Relaxed structures from a DFT study of these cases:
- H2O adsorbed on a full inhibitor layer of trimethoxy(propyl)silane (bound by Si(nPr)(OMe)3 → SiC5H13O2* + CH3O*; 1.3 per nm²) on bare C54-TiSi2(001)
- the reaction C5H13O2Si* + H2O → C5H14O2Si + OH* at a full inhibitor layer of trimethoxy(propyl)silane (bound by Si(nPr)(OMe)3 → SiC5H13O2* + CH3O*; 1.3 per nm²) on bare C54-TiSi2(001)
- the reaction C5H13O2Si* + H2O → C5H14O3Si + H* at a full inhibitor layer of trimethoxy(propyl)silane (bound by Si(nPr)(OMe)3 → SiC5H13O2* + CH3O*; 1.3 per nm²) on bare C54-TiSi2(001)

They can include metastable forms and reference structures, such as a clean host or a free molecule. Learned potentials proposed many of the starting structures, and made any amorphous part.

A slab (C12H34O7Si66Ti32), relaxed in r2SCAN+rVV10 with the first 48 atoms held:
151
Lattice="12.5473 0 0 -1.763 12.492 0 0 0 27.5" pbc="T T F"
Si 4.962 0.254 6
Ti 2.242 0.781 6
Si 12.07 1.307 6
Si 9.447 1.816 6
Ti 6.727 2.342 6
Si 4.008 2.869 6
Si 1.384 3.377 6
Ti 11.212 3.904 6
Si 8.493 4.43 6
Si 5.869 4.939 6
Ti 3.15 5.465 6
Si 0.43 5.992 6
Si 10.354 6.5 6
Ti 7.634 7.027 6
Si 4.915 7.553 6
Si 2.292 8.062 6
Ti -0.428 8.588 6
Si 9.4 9.115 6
Si 6.776 9.623 6
Ti 4.057 10.15 6
Si 1.338 10.676 6
Si -1.286 11.184 6
Ti 8.542 11.711 6
Si 5.822 12.238 6
Ti 0 0 8.127
Si 9.828 0.527 8.127
Si 7.204 1.035 8.127
Ti 4.485 1.562 8.127
Si 1.765 2.088 8.127
Si 11.689 2.596 8.127
Ti 8.97 3.123 8.127
Si 6.25 3.65 8.127
Si 3.627 4.158 8.127
Ti 0.907 4.684 8.127
Si 10.735 5.211 8.127
Si 8.112 5.719 8.127
Ti 5.392 6.246 8.127
Si 2.673 6.773 8.127
Si 0.049 7.281 8.127
Ti 9.877 7.808 8.127
Si 7.158 8.334 8.127
Si 4.534 8.842 8.127
Ti 1.815 9.369 8.127
Si -0.905 9.896 8.127
Si 9.019 10.404 8.127
Ti 6.299 10.931 8.127
Si 3.58 11.457 8.127
Si 0.956 11.965 8.127
Si 9.845 4.244 10.221
Ti -0.865 6.24 10.223
Si 0.915 8.315 10.242
Ti 8.107 9.377 10.237
Ti 6.274 0.001 10.255
Si 3.541 0.549 10.336
Si 0.943 1.075 10.293
Si 8.076 2.06 10.261
Si 5.426 2.553 10.284
Ti 2.719 3.13 10.254
Si -0.031 3.674 10.315
Ti 7.153 4.699 10.292
Si 4.478 5.199 10.272
Si 1.857 5.676 10.292
Si 8.935 6.786 10.325
Si 6.318 7.337 10.27
Si 10.819 8.79 10.29
Si 5.362 9.926 10.314
Si 2.723 10.448 10.262
Ti 0.015 10.941 10.311
Si 9.884 11.402 10.259
Si 7.246 11.942 10.317
Ti 10.768 1.534 10.36
Ti 3.603 7.784 10.358
Si 10.256 3.108 12.227
Si 7.669 3.243 12.305
Si 6.583 6.13 12.312
Si 3.111 9.277 12.313
Si 0.541 9.465 12.318
Si 5.788 1.289 12.399
Ti 4.99 3.882 12.381
Si -0.407 5.012 12.406
Ti 1.34 7.013 12.38
Si 11.171 7.438 12.379
Si 8.507 8.123 12.408
Si 7.682 10.63 12.413
Si 5.063 11.258 12.43
Si -0.535 12.378 12.373
Si 11.228 0.019 12.494
Ti 8.563 0.823 12.521
Si 3.108 1.925 12.465
Ti 0.399 2.405 12.528
Si 2.275 4.362 12.471
Ti 5.872 8.652 12.525
Ti 10.393 10.074 12.451
Ti 9.355 5.478 12.613
Si 3.961 6.335 12.589
Ti 2.237 11.723 12.628
O 9.133 5.509 14.453
O 2.128 11.78 14.453
Si 10.984 0.863 14.607
O 9.317 1.24 14.6
O 11.998 2.24 14.55
O 5.534 8.293 14.589
H 1.236 7.3 14.669
H 9.793 9.068 14.691
O 10.406 9.825 14.67
H 4.765 4.157 14.849
Si 4.256 7.145 14.766
H -1.282 9.47 14.942
H 6.387 4.91 15.076
H 8.747 3.131 15.25
H 11.305 4.064 15.26
H 2.917 9.123 15.314
H 8.258 7.1 15.417
H 6.927 9.531 15.44
H 7.575 1.815 15.525
C 8.631 2.084 15.544
C 12.014 3.282 15.544
C 5.399 4.765 15.526
C 4.026 0.028 15.618
H 3.324 0.874 15.626
H 0.474 3.697 15.581
C 9.017 6.316 15.571
H -0.959 11.97 15.601
H 5.045 0.433 15.705
C 1.562 7.503 15.708
C 2.961 8.106 15.727
C 5.921 9.172 15.657
H 5.237 10.023 15.703
O 4.768 5.99 15.837
H 9.977 6.807 15.803
H 0.54 9.394 15.814
C 11.365 0.053 16.249
H 1.554 6.524 16.197
H 9.124 11.558 16.224
H -0.48 7.992 16.277
C 0.524 8.425 16.328
H 5.503 4.191 16.449
H 9.033 1.92 16.547
H 11.75 2.865 16.52
H 8.722 5.729 16.452
H 2.063 11.894 16.498
C -1.439 12.386 16.494
H 0.778 0.881 16.633
H 5.913 8.624 16.602
H 3.298 8.2 16.768
H 10.901 0.591 17.086
H 0.749 8.619 17.38
H 11.007 10.501 17.554
C -1.135 11.506 17.699
H -0.06 11.414 17.868
H -1.586 11.914 18.607

A slab (C12H34O7Si66Ti32), relaxed in r2SCAN+rVV10 with the first 48 atoms held:
151
Lattice="12.5473 0 0 -1.763 12.492 0 0 0 27.5" pbc="T T F"
Si 4.962 0.254 6
Ti 2.242 0.781 6
Si 12.07 1.307 6
Si 9.447 1.816 6
Ti 6.727 2.342 6
Si 4.008 2.869 6
Si 1.384 3.377 6
Ti 11.212 3.904 6
Si 8.493 4.43 6
Si 5.869 4.939 6
Ti 3.15 5.465 6
Si 0.43 5.992 6
Si 10.354 6.5 6
Ti 7.634 7.027 6
Si 4.915 7.553 6
Si 2.292 8.062 6
Ti -0.428 8.588 6
Si 9.4 9.115 6
Si 6.776 9.623 6
Ti 4.057 10.15 6
Si 1.338 10.676 6
Si -1.286 11.184 6
Ti 8.542 11.711 6
Si 5.822 12.238 6
Ti 0 0 8.127
Si 9.828 0.527 8.127
Si 7.204 1.035 8.127
Ti 4.485 1.562 8.127
Si 1.765 2.088 8.127
Si 11.689 2.596 8.127
Ti 8.97 3.123 8.127
Si 6.25 3.65 8.127
Si 3.627 4.158 8.127
Ti 0.907 4.684 8.127
Si 10.735 5.211 8.127
Si 8.112 5.719 8.127
Ti 5.392 6.246 8.127
Si 2.673 6.773 8.127
Si 0.049 7.281 8.127
Ti 9.877 7.808 8.127
Si 7.158 8.334 8.127
Si 4.534 8.842 8.127
Ti 1.815 9.369 8.127
Si -0.905 9.896 8.127
Si 9.019 10.404 8.127
Ti 6.299 10.931 8.127
Si 3.58 11.457 8.127
Si 0.956 11.965 8.127
Si 9.846 4.244 10.22
Ti -0.865 6.241 10.221
Si 0.913 8.318 10.244
Ti 8.107 9.377 10.236
Ti 6.273 0.001 10.258
Si 3.54 0.55 10.333
Si 0.946 1.073 10.297
Si 8.077 2.059 10.263
Si 5.425 2.556 10.28
Ti 2.718 3.131 10.256
Si -0.031 3.674 10.316
Ti 7.153 4.697 10.293
Si 4.477 5.2 10.271
Si 1.856 5.677 10.293
Si 8.935 6.785 10.323
Si 6.317 7.336 10.269
Si 10.819 8.79 10.291
Si 5.361 9.925 10.312
Si 2.721 10.451 10.264
Ti 0.014 10.941 10.306
Si 9.884 11.401 10.261
Si 7.246 11.942 10.318
Ti 10.769 1.533 10.361
Ti 3.603 7.785 10.357
Si 10.252 3.105 12.226
Si 7.667 3.239 12.308
Si 6.581 6.13 12.31
Si 3.113 9.277 12.312
Si 0.54 9.475 12.321
Si 5.785 1.301 12.391
Ti 4.989 3.883 12.379
Si -0.413 5.018 12.402
Ti 1.339 7.016 12.381
Si 11.171 7.433 12.38
Si 8.505 8.116 12.401
Si 7.684 10.631 12.41
Si 5.069 11.249 12.428
Si -0.529 12.369 12.38
Si 11.243 0.024 12.499
Ti 8.566 0.82 12.523
Si 3.108 1.922 12.468
Ti 0.398 2.41 12.53
Si 2.276 4.364 12.473
Ti 5.872 8.651 12.524
Ti 10.392 10.071 12.455
Ti 9.351 5.476 12.609
Si 3.959 6.338 12.591
Ti 2.24 11.726 12.632
O 11.984 2.273 14.549
O 9.124 5.502 14.452
O 2.237 11.757 14.462
Si 11.007 0.87 14.614
O 9.335 1.227 14.608
O 5.542 8.291 14.588
H 1.246 7.281 14.678
H 9.774 9.012 14.659
O 10.354 9.795 14.665
Si 4.257 7.151 14.768
H 4.788 4.171 14.856
H -1.333 9.482 14.981
H 6.401 4.937 15.099
H 11.133 4.071 15.151
H 8.721 3.099 15.272
H 2.924 9.135 15.289
H 8.309 7.142 15.386
H 6.953 9.511 15.438
H 7.582 1.754 15.544
C 11.89 3.361 15.492
H 0.314 3.853 15.536
C 5.411 4.783 15.54
C 8.632 2.048 15.56
C 9.039 6.333 15.555
H -0.984 11.826 15.57
C 2.776 12.306 15.616
H 3.876 12.28 15.581
H 4.229 0.862 15.729
C 1.563 7.525 15.71
C 2.965 8.125 15.719
C 5.949 9.151 15.664
H 0.544 9.42 15.736
H 5.269 10.003 15.734
O 4.766 6.002 15.846
H 10.016 6.792 15.779
C 11.385 0.04 16.249
H 1.281 1.645 16.216
H 1.549 6.566 16.236
H -0.481 8.036 16.243
H 9.037 11.605 16.227
C 0.522 8.472 16.288
H 8.72 5.775 16.447
H 11.634 2.969 16.479
H 5.51 4.208 16.464
H 2.444 11.747 16.502
C -1.438 12.203 16.492
H 9.042 1.888 16.561
H 5.952 8.588 16.6
H 3.303 8.235 16.758
C 1.153 0.888 16.992
H 10.992 0.622 17.094
H -1.378 11.388 17.221
H 2.15 0.558 17.287
H 0.739 8.703 17.334
H 0.688 1.362 17.861

A slab (C12H32O6Si66Ti32), relaxed in r2SCAN+rVV10 with the first 48 atoms held:
148
Lattice="12.5473 0 0 -1.763 12.492 0 0 0 27.5" pbc="T T F"
Si 4.962 0.254 6
Ti 2.242 0.781 6
Si 12.07 1.307 6
Si 9.447 1.816 6
Ti 6.727 2.342 6
Si 4.008 2.869 6
Si 1.384 3.377 6
Ti 11.212 3.904 6
Si 8.493 4.43 6
Si 5.869 4.939 6
Ti 3.15 5.465 6
Si 0.43 5.992 6
Si 10.354 6.5 6
Ti 7.634 7.027 6
Si 4.915 7.553 6
Si 2.292 8.062 6
Ti -0.428 8.588 6
Si 9.4 9.115 6
Si 6.776 9.623 6
Ti 4.057 10.15 6
Si 1.338 10.676 6
Si -1.286 11.184 6
Ti 8.542 11.711 6
Si 5.822 12.238 6
Ti 0 0 8.127
Si 9.828 0.527 8.127
Si 7.204 1.035 8.127
Ti 4.485 1.562 8.127
Si 1.765 2.088 8.127
Si 11.689 2.596 8.127
Ti 8.97 3.123 8.127
Si 6.25 3.65 8.127
Si 3.627 4.158 8.127
Ti 0.907 4.684 8.127
Si 10.735 5.211 8.127
Si 8.112 5.719 8.127
Ti 5.392 6.246 8.127
Si 2.673 6.773 8.127
Si 0.049 7.281 8.127
Ti 9.877 7.808 8.127
Si 7.158 8.334 8.127
Si 4.534 8.842 8.127
Ti 1.815 9.369 8.127
Si -0.905 9.896 8.127
Si 9.019 10.404 8.127
Ti 6.299 10.931 8.127
Si 3.58 11.457 8.127
Si 0.956 11.965 8.127
Ti 2.725 3.126 10.246
Si 9.844 4.243 10.225
Ti -0.866 6.244 10.249
Si 0.929 8.302 10.242
Ti 8.107 9.382 10.236
Si 9.874 11.421 10.245
Si 3.545 0.546 10.335
Si 0.939 1.084 10.283
Si 8.076 2.059 10.26
Si 5.431 2.548 10.287
Si -0.024 3.661 10.309
Ti 7.157 4.7 10.291
Si 4.481 5.193 10.273
Si 1.858 5.674 10.296
Si 8.929 6.796 10.325
Si 6.318 7.34 10.277
Si 10.814 8.797 10.262
Si 5.361 9.924 10.32
Si 2.726 10.44 10.269
Ti 0.011 10.941 10.315
Si 7.241 11.938 10.324
Ti 4.512 12.491 10.254
Ti 10.762 1.538 10.355
Ti 3.603 7.784 10.358
Si 10.27 3.113 12.234
Si 7.684 3.252 12.303
Si 6.599 6.128 12.318
Si 3.095 9.265 12.329
Si 0.52 9.44 12.305
Si -0.534 12.395 12.346
Si 5.795 1.278 12.402
Ti 4.994 3.875 12.39
Si -0.364 4.958 12.394
Ti 1.33 6.999 12.411
Si 11.12 7.541 12.365
Si 8.518 8.156 12.426
Ti 10.389 10.102 12.357
Si 7.701 10.608 12.439
Si 5.062 11.257 12.433
Si 11.211 0.016 12.479
Ti 8.562 0.828 12.52
Si 3.114 1.923 12.458
Ti 0.402 2.388 12.533
Si 2.287 4.342 12.456
Ti 5.863 8.648 12.537
Ti 9.359 5.489 12.611
Si 3.972 6.331 12.559
Ti 2.234 11.722 12.623
O 9.176 5.566 14.444
O 2.078 11.806 14.441
H 1.12 7.742 14.457
H 10.884 10.832 14.456
Si 10.964 0.819 14.6
O 9.312 1.248 14.594
O 12.018 2.167 14.593
O 5.454 8.289 14.607
Si 4.262 7.059 14.745
H 4.735 4.063 14.754
H 6.403 4.744 14.934
H 1.651 6.099 14.946
H 8.769 3.137 15.269
H 11.308 3.994 15.287
C 1.504 7.129 15.301
C 5.422 4.641 15.409
H 3.211 0.949 15.511
H 7.579 1.834 15.53
C 8.639 2.088 15.55
C 8.884 6.367 15.542
H 7.846 6.725 15.502
C 11.011 10.523 15.508
C 3.872 0.074 15.6
C 12.032 3.224 15.571
H 0.486 3.655 15.586
H 9.541 7.248 15.57
H 6.802 9.507 15.56
H -0.538 10.088 15.583
H 5.107 10.058 15.637
C 2.833 7.761 15.747
H 2.766 8.851 15.657
C 5.767 9.188 15.684
H 10.265 9.761 15.746
H 4.89 0.442 15.795
O 4.857 5.885 15.754
H -0.526 6.729 15.945
H -0.9 12.482 16.113
C 9.482 12.429 16.235
H 5.527 4.048 16.321
H 8.691 11.676 16.339
C 0.406 7.125 16.356
C 10.86 11.766 16.375
H 9.02 5.804 16.476
H 1.785 11.969 16.463
H 9.04 1.906 16.55
H 11.792 2.822 16.559
H 5.647 8.672 16.639
H 0.215 8.135 16.726
H 3.018 7.528 16.803
H 11.087 0.651 17.054
H 0.7 6.508 17.209
H -1.516 11.489 17.42

A slab (C7H20O5Si65Ti32), relaxed in r2SCAN+rVV10 with the first 48 atoms held:
129
Lattice="12.5473 0 0 -1.763 12.492 0 0 0 27.5" pbc="T T F"
Si 4.962 0.254 6
Ti 2.242 0.781 6
Si 12.07 1.307 6
Si 9.447 1.816 6
Ti 6.727 2.342 6
Si 4.008 2.869 6
Si 1.384 3.377 6
Ti 11.212 3.904 6
Si 8.493 4.43 6
Si 5.869 4.939 6
Ti 3.15 5.465 6
Si 0.43 5.992 6
Si 10.354 6.5 6
Ti 7.634 7.027 6
Si 4.915 7.553 6
Si 2.292 8.062 6
Ti -0.428 8.588 6
Si 9.4 9.115 6
Si 6.776 9.623 6
Ti 4.057 10.15 6
Si 1.338 10.676 6
Si -1.286 11.184 6
Ti 8.542 11.711 6
Si 5.822 12.238 6
Ti 0 0 8.127
Si 9.828 0.527 8.127
Si 7.204 1.035 8.127
Ti 4.485 1.562 8.127
Si 1.765 2.088 8.127
Si 11.689 2.596 8.127
Ti 8.97 3.123 8.127
Si 6.25 3.65 8.127
Si 3.627 4.158 8.127
Ti 0.907 4.684 8.127
Si 10.735 5.211 8.127
Si 8.112 5.719 8.127
Ti 5.392 6.246 8.127
Si 2.673 6.773 8.127
Si 0.049 7.281 8.127
Ti 9.877 7.808 8.127
Si 7.158 8.334 8.127
Si 4.534 8.842 8.127
Ti 1.815 9.369 8.127
Si -0.905 9.896 8.127
Si 9.019 10.404 8.127
Ti 6.299 10.931 8.127
Si 3.58 11.457 8.127
Si 0.956 11.965 8.127
Si 0.921 1.076 10.244
Si 8.055 2.075 10.249
Si 0.908 8.326 10.234
Ti 6.276 0.005 10.292
Si 3.543 0.544 10.327
Ti 10.752 1.561 10.256
Si 5.421 2.586 10.269
Ti 2.714 3.127 10.255
Si -0.037 3.645 10.269
Si 9.908 4.145 10.308
Ti 7.177 4.685 10.3
Si 4.475 5.202 10.274
Si 1.846 5.677 10.282
Ti -0.873 6.234 10.291
Si 8.962 6.757 10.304
Si 6.326 7.304 10.277
Ti 3.601 7.783 10.348
Si 10.771 8.875 10.294
Ti 8.097 9.382 10.264
Si 5.377 9.891 10.287
Si 2.724 10.43 10.265
Ti 0.019 10.942 10.332
Si 9.858 11.472 10.316
Si 7.241 11.964 10.26
Si 7.714 3.23 12.324
Si 6.586 6.085 12.327
Si 3.062 9.228 12.324
Si 0.499 9.43 12.322
Si 7.617 10.766 12.349
Si -0.521 12.428 12.318
Si 11.188 0.302 12.427
Ti 8.523 0.775 12.397
Si 5.716 1.387 12.373
Ti 0.44 2.348 12.425
Si 10.309 2.844 12.416
Ti 4.958 3.9 12.399
Si 2.275 4.407 12.441
Si -0.334 4.835 12.372
Ti 1.301 7.001 12.36
Si 11.128 7.632 12.359
Si 8.535 8 12.374
Si 5.027 11.117 12.379
Si 3.124 1.914 12.453
Ti 5.881 8.617 12.514
Ti 9.418 5.469 12.605
Si 3.943 6.384 12.572
Ti 10.322 10.153 12.628
Ti 2.24 11.708 12.603
O 9.253 5.552 14.409
O 1.948 11.736 14.388
O 10.459 10.218 14.467
H 1.3 7.146 14.589
O 5.543 8.281 14.575
H 4.61 4.152 14.785
Si 4.257 7.149 14.755
H 6.294 4.756 15.047
H 10.585 9.51 15.103
H 2.843 9.086 15.304
H 7.027 9.424 15.424
C 5.289 4.695 15.475
H 7.868 6.616 15.487
H 0.247 11.873 15.527
C 8.889 6.219 15.571
C 1.563 7.382 15.641
C 1.311 12.139 15.558
H 3.157 0.734 15.682
C 2.927 8.068 15.705
C 6.009 9.111 15.657
H 0.356 9.171 15.665
H 5.366 9.988 15.747
O 4.767 5.968 15.791
H 9.565 7.066 15.756
H 1.604 6.404 16.129
H -0.525 7.701 16.13
C 0.432 8.225 16.208
H 5.327 4.101 16.39
H 8.936 5.544 16.432
H 1.77 11.65 16.426
H 6.001 8.535 16.584
H 3.234 8.161 16.754
H 0.612 8.453 17.261

A molecule (C5H14O2Si), relaxed in r2SCAN+rVV10:
22
C5H14O2Si
Si -0.414 0.464 -0.828
C 1.718 -2.828 0.742
C 1.434 -1.521 0.013
C -0.045 -1.124 0.059
H 2.776 -3.094 0.696
H 1.435 -2.755 1.794
H 1.146 -3.649 0.304
H 2.043 -0.72 0.445
H 1.758 -1.608 -1.03
H -0.663 -1.918 -0.377
H -0.38 -1.032 1.099
C -2.664 1.861 -1.213
O -2.017 0.744 -0.62
H -3.725 1.806 -0.971
H -2.26 2.802 -0.828
H -2.551 1.852 -2.301
C 0.492 2.068 1.113
O 0.489 1.712 -0.26
H -0.522 2.24 1.486
H 0.961 1.29 1.724
H 1.066 2.988 1.224
H -0.077 0.423 -2.272

A slab (C12H34O7Si66Ti32), relaxed in r2SCAN+rVV10 with the first 48 atoms held:
151
Lattice="12.5473 0 0 -1.763 12.492 0 0 0 27.5" pbc="T T F"
Si 4.962 0.254 6
Ti 2.242 0.781 6
Si 12.07 1.307 6
Si 9.447 1.816 6
Ti 6.727 2.342 6
Si 4.008 2.869 6
Si 1.384 3.377 6
Ti 11.212 3.904 6
Si 8.493 4.43 6
Si 5.869 4.939 6
Ti 3.15 5.465 6
Si 0.43 5.992 6
Si 10.354 6.5 6
Ti 7.634 7.027 6
Si 4.915 7.553 6
Si 2.292 8.062 6
Ti -0.428 8.588 6
Si 9.4 9.115 6
Si 6.776 9.623 6
Ti 4.057 10.15 6
Si 1.338 10.676 6
Si -1.286 11.184 6
Ti 8.542 11.711 6
Si 5.822 12.238 6
Ti 0 0 8.127
Si 9.828 0.527 8.127
Si 7.204 1.035 8.127
Ti 4.485 1.562 8.127
Si 1.765 2.088 8.127
Si 11.689 2.596 8.127
Ti 8.97 3.123 8.127
Si 6.25 3.65 8.127
Si 3.627 4.158 8.127
Ti 0.907 4.684 8.127
Si 10.735 5.211 8.127
Si 8.112 5.719 8.127
Ti 5.392 6.246 8.127
Si 2.673 6.773 8.127
Si 0.049 7.281 8.127
Ti 9.877 7.808 8.127
Si 7.158 8.334 8.127
Si 4.534 8.842 8.127
Ti 1.815 9.369 8.127
Si -0.905 9.896 8.127
Si 9.019 10.404 8.127
Ti 6.299 10.931 8.127
Si 3.58 11.457 8.127
Si 0.956 11.965 8.127
Si 5.407 2.597 10.245
Ti 2.709 3.139 10.24
Si 0.91 8.32 10.242
Ti 8.116 9.375 10.242
Si 3.539 0.549 10.323
Si 0.937 1.08 10.28
Si 8.081 2.059 10.259
Si -0.032 3.655 10.298
Si 9.884 4.179 10.273
Ti 7.172 4.691 10.28
Si 4.475 5.208 10.267
Si 1.844 5.693 10.286
Ti -0.874 6.243 10.26
Si 8.937 6.786 10.321
Si 6.329 7.316 10.275
Ti 3.595 7.784 10.338
Si 10.803 8.827 10.263
Si 5.384 9.872 10.281
Si 2.723 10.427 10.268
Ti 0.008 10.948 10.299
Si 9.865 11.458 10.285
Si 7.243 11.943 10.312
Ti 4.518 12.489 10.305
Ti 10.76 1.536 10.358
Si 5.64 1.411 12.32
Si 10.219 2.99 12.341
Si 7.634 3.227 12.312
Si 6.613 6.084 12.309
Si 11.098 7.572 12.333
Si 3.076 9.237 12.325
Si 0.5 9.479 12.306
Si -0.58 12.349 12.346
Si 3.105 1.914 12.432
Ti 4.967 3.905 12.386
Si 2.3 4.42 12.414
Si -0.364 4.923 12.385
Ti 1.309 7.019 12.4
Si 8.506 8.127 12.413
Ti 10.351 10.117 12.409
Si 7.685 10.621 12.426
Si 5.048 11.052 12.357
Ti 8.442 0.754 12.482
Ti 0.487 2.41 12.521
Si 3.957 6.374 12.533
Ti 5.87 8.595 12.525
Si 11.19 0.204 12.641
Ti 9.368 5.476 12.6
Ti 2.239 11.725 12.598
O 9.172 5.623 14.417
H 1.162 7.8 14.429
O 2.199 11.864 14.422
H 9.831 10.474 14.517
O 8.213 0.642 14.618
O 0.152 2.272 14.614
O 5.492 8.218 14.61
H 4.546 4.025 14.7
Si 4.238 7.047 14.731
H 11.176 9.269 14.718
Si 11.605 0.982 14.841
H 6.247 4.632 14.868
H 6.262 12.218 14.856
H 1.598 6.168 15.034
H 9.006 0.949 15.143
H -0.329 11.447 15.074
H 10.606 3.669 15.23
C 10.587 10.05 15.21
C 1.499 7.224 15.319
H 8.779 7.445 15.28
H 0.434 4.142 15.424
C 5.267 4.562 15.354
H 3.097 0.859 15.542
H 8.947 3.17 15.517
C 8.822 6.374 15.529
H 6.892 9.414 15.505
C 3.96 0.176 15.552
H 4.871 0.79 15.596
H 1.792 3.005 15.627
C 0.706 3.107 15.641
H 2.82 8.905 15.634
O 10.338 1.65 15.737
O 4.76 5.825 15.726
C 2.851 7.814 15.743
C 5.887 9.042 15.712
H 5.192 9.881 15.813
C -1.103 11.161 15.792
C 9.977 3.033 15.852
H 7.834 6.079 15.909
H -0.557 6.978 15.958
H 9.981 9.554 15.973
C 10.589 12.365 16.18
H 5.363 3.949 16.253
H 9.555 6.236 16.336
C 0.388 7.362 16.35
H 2.141 12.056 16.462
H 0.309 2.818 16.617
H 0.243 8.41 16.624
H 5.894 8.453 16.632
H -0.575 10.78 16.674
H 0.374 0.558 16.822
H 3.038 7.592 16.801
H 9.745 12.031 16.797
H 10.065 3.327 16.901
H 0.638 6.81 17.259

A slab (C12H34O7Si66Ti32), relaxed in r2SCAN+rVV10 with the first 48 atoms held:
151
Lattice="12.5473 0 0 -1.763 12.492 0 0 0 27.5" pbc="T T F"
Si 4.962 0.254 6
Ti 2.242 0.781 6
Si 12.07 1.307 6
Si 9.447 1.816 6
Ti 6.727 2.342 6
Si 4.008 2.869 6
Si 1.384 3.377 6
Ti 11.212 3.904 6
Si 8.493 4.43 6
Si 5.869 4.939 6
Ti 3.15 5.465 6
Si 0.43 5.992 6
Si 10.354 6.5 6
Ti 7.634 7.027 6
Si 4.915 7.553 6
Si 2.292 8.062 6
Ti -0.428 8.588 6
Si 9.4 9.115 6
Si 6.776 9.623 6
Ti 4.057 10.15 6
Si 1.338 10.676 6
Si -1.286 11.184 6
Ti 8.542 11.711 6
Si 5.822 12.238 6
Ti 0 0 8.127
Si 9.828 0.527 8.127
Si 7.204 1.035 8.127
Ti 4.485 1.562 8.127
Si 1.765 2.088 8.127
Si 11.689 2.596 8.127
Ti 8.97 3.123 8.127
Si 6.25 3.65 8.127
Si 3.627 4.158 8.127
Ti 0.907 4.684 8.127
Si 10.735 5.211 8.127
Si 8.112 5.719 8.127
Ti 5.392 6.246 8.127
Si 2.673 6.773 8.127
Si 0.049 7.281 8.127
Ti 9.877 7.808 8.127
Si 7.158 8.334 8.127
Si 4.534 8.842 8.127
Ti 1.815 9.369 8.127
Si -0.905 9.896 8.127
Si 9.019 10.404 8.127
Ti 6.299 10.931 8.127
Si 3.58 11.457 8.127
Si 0.956 11.965 8.127
Ti 2.711 3.139 10.242
Si 0.908 8.321 10.243
Ti 8.114 9.377 10.24
Si 3.535 0.548 10.325
Si 0.937 1.081 10.282
Si 8.081 2.054 10.262
Si 5.412 2.589 10.252
Si -0.031 3.658 10.301
Si 9.883 4.176 10.271
Ti 7.171 4.692 10.286
Si 4.473 5.211 10.266
Si 1.845 5.692 10.287
Ti -0.875 6.243 10.258
Si 8.936 6.788 10.322
Si 6.325 7.319 10.273
Ti 3.594 7.786 10.343
Si 10.801 8.824 10.267
Si 5.383 9.874 10.273
Si 2.721 10.432 10.268
Ti 0.006 10.949 10.3
Si 9.865 11.459 10.287
Si 7.244 11.946 10.305
Ti 4.516 12.491 10.295
Ti 10.761 1.537 10.354
Si 5.642 1.394 12.336
Si 10.228 2.99 12.339
Si 7.643 3.226 12.313
Si 6.608 6.097 12.31
Si 11.095 7.561 12.34
Si 3.064 9.243 12.323
Si 0.485 9.476 12.307
Si 5.036 11.058 12.341
Si -0.585 12.348 12.348
Si 3.108 1.922 12.437
Ti 4.974 3.906 12.378
Si 2.307 4.419 12.419
Si -0.366 4.93 12.39
Ti 1.312 7.02 12.4
Si 8.501 8.131 12.411
Ti 10.343 10.116 12.413
Si 7.671 10.637 12.415
Ti 8.442 0.741 12.49
Ti 0.487 2.411 12.525
Ti 5.864 8.61 12.515
Si 11.173 0.211 12.644
Ti 9.362 5.475 12.595
Si 3.964 6.373 12.551
Ti 2.236 11.725 12.603
O 9.137 5.628 14.409
H 1.12 7.779 14.426
O 2.179 11.854 14.431
H 9.78 10.491 14.495
O 8.222 0.674 14.633
O 0.177 2.254 14.617
O 5.456 8.294 14.595
Si 4.229 7.101 14.741
H 11.109 9.268 14.717
Si 11.588 0.998 14.842
H 4.715 4.102 14.757
H 7.392 1.084 14.904
H 6.36 4.815 14.979
H 1.617 6.164 15.03
H 8.972 1.086 15.148
H -0.386 11.436 15.098
H 10.735 3.728 15.224
C 10.518 10.054 15.2
H 7.833 6.927 15.321
C 1.483 7.217 15.314
H 0.558 4.102 15.437
C 5.373 4.689 15.434
H 4.695 0.925 15.531
H 9.051 3.331 15.495
C 8.772 6.386 15.511
H 6.777 9.587 15.486
C 3.918 0.144 15.572
H 1.857 2.896 15.628
C 0.777 3.053 15.647
H 2.758 8.939 15.601
C 5.756 9.236 15.639
H 5.07 10.084 15.575
H 2.949 0.654 15.677
O 10.343 1.727 15.723
H 9.546 7.129 15.746
C 2.817 7.853 15.73
C 10.066 3.127 15.841
O 4.773 5.919 15.771
C -1.172 11.153 15.804
H 9.887 9.564 15.946
H -0.556 6.885 15.968
C 10.523 12.362 16.188
H 5.471 4.094 16.346
H 8.629 5.746 16.393
C 0.373 7.316 16.35
H 2.32 12.024 16.468
H 0.368 2.78 16.622
H 0.183 8.359 16.615
H 5.669 8.746 16.611
H -0.661 10.76 16.691
H 3.008 7.655 16.792
H 9.658 12.029 16.776
H 0.297 0.539 16.856
H 10.164 3.416 16.89
H 0.651 6.784 17.263
